First-principles data

Hf₂NiAl₃ intermetallic (R3̄m), (101̄1) slab | r2SCAN meta-GGA (remark: on the Hf side of (10−11)) | r²SCAN barrier height Eb for dissociative chemisorption of gaseous CO 0.00 eV